At the HSEsol level, a neutral missing ruthenium atom (V_Ru) in AlRu2Ta3 [P4/mmm] (24-atom simulation cell) shows a DOS near EF (about ±0.4 eV) of 0.519 states/eV per atom.

At the LDA level, Al5W [P6322] shows a DOS near EF (about ±0.4 eV) of 0.181 states/eV per atom.

At the PBEsol level, Ga2LaY [I4/mmm] shows a DOS near EF (about ±0.4 eV) of 0.543 states/eV per atom.

According to r2SCAN, lanthanum replacing strontium (La_Sr) in Ag2Si2Sr [I4/mmm] (substitution level 1/5) has a DOS near EF (about ±0.4 eV) of 0.292 states/eV per atom.

According to PBEsol, CoFeTa4 [I422] has a DOS near EF (about ±0.4 eV) of 1.046 states/eV per atom.

According to TPSS, AlC3Nb4 MAX phase has a DOS near EF (about ±0.4 eV) of 0.313 states/eV per atom.

At the HSE06 level, Ag5Au3Sn [Imm2] shows a DOS near EF (about ±0.4 eV) of 0.225 states/eV per atom and a formation energy referenced to the I4/mmm phases of Ag8Sn and Au8Sn of -45.74 meV/atom.

At the HISS level, a neutral missing iron atom (V_Fe) in C3FeSc3 [Cmcm] (28-atom simulation cell) shows a DOS near EF (about ±0.4 eV) of 0.188 states/eV per atom, a spin polarization ratio near the Fermi energy of 91.73 %, a net spin magnetic moment per cell of 4 μB and a largest local spin magnetic moment μ_spin of 2.002 μB.

At the optPBE-vdW level, lead replacing silver (Pb_Ag) (next to 6 Al and 3 Y) in AgAlY [P31m] (substitution level 1/9) shows a DOS near EF (about ±0.4 eV) of 0.515 states/eV per atom.

According to r²SCAN+D3(BJ), Hf3S4Te2 [P3m1] has a DOS near EF (about ±0.4 eV) of 0.191 states/eV per atom.

At the mBEEF level, chromium replacing gold (Cr_Au) in auricupride (AuCu3) (substitution level 1/8) shows a DOS near EF (about ±0.4 eV) of 0.278 states/eV per atom, a spin polarization ratio near the Fermi energy of -1.91 % and a largest local spin magnetic moment μ_spin of 3.670 μB.

At the r2SCAN level, a neutral Pd-on-Hf antisite (site 1 of 3) in Hf5Co4Pd [P4/mmm] (40-atom cell) shows a DOS near EF (about ±0.4 eV) of 0.606 states/eV per atom, a spin polarization ratio near the Fermi energy of 19.67 % and a largest local spin magnetic moment μ_spin of 1.454 μB.

At the HSE06 level, Pd7W [I4/mmm] shows a DOS near EF (about ±0.4 eV) of 0.530 states/eV per atom.

According to LDA, Ta substituting for Np in NpSi3 [P4/mmm] (1 in 8) has a DOS near EF (about ±0.4 eV) of 1.124 states/eV per atom, a spin polarization ratio near the Fermi energy of 8.86 %, a net spin magnetic moment per cell of 2.603 μB and a largest local spin magnetic moment μ_spin of 2.227 μB.

At the HSE06 level, titanium replacing hafnium (Ti_Hf) in CaHfIr [P4/nmm] (substitution level 1/8) shows a DOS near EF (about ±0.4 eV) of 0.752 states/eV per atom.

At the OFR2 level, PdTaZn2 [P4/mmm] shows a DOS near EF (about ±0.4 eV) of 0.435 states/eV per atom.

According to LAK, I substituting for S in 1T-TaS2 [P-3m1] (25% I) has a DOS near EF (about ±0.4 eV) of 0.503 states/eV per atom.

At the r²SCAN+SOC level, Co7Ni [Fm-3m] shows a DOS near EF (about ±0.4 eV) of 0.873 states/eV per atom, a largest local spin magnetic moment μ_spin of 1.910 μB and a maximum absolute local orbital moment of 0.073 μB.

At the HSE06 level, cadmium replacing tin (Cd_Sn) (10-fold site) in Sn4Ti7 [C2/m] (substitution level 1/12) shows a DOS near EF (about ±0.4 eV) of 0.603 states/eV per atom.

At the r2SCAN level, oxygen replacing carbon (O_C) in AuC2Hf4Zn [P-6m2] (substitution level 1/8) shows a DOS near EF (about ±0.4 eV) of 0.510 states/eV per atom.

At the r2SCAN level, the neutral carbon interstitial (C_i) in BaGeIn [P3m1] (27-atom simulation cell) shows a DOS near EF (about ±0.4 eV) of 0.358 states/eV per atom.

According to LDA, Ga3Sr2 [C2/c] has a DOS near EF (about ±0.4 eV) of 0.587 states/eV per atom.

At the PBEsol level, a neutral missing vanadium atom (Va_V) (site 3 of 4) in Ta3V8Zr [P3m1] (36-atom simulation cell) shows a DOS near EF (about ±0.4 eV) of 1.120 states/eV per atom.

At the OFR2 level, platinum replacing nickel (Pt_Ni) in Al4Cu2NiRh [C2] (substitution level 1/4) shows a DOS near EF (about ±0.4 eV) of 0.314 states/eV per atom.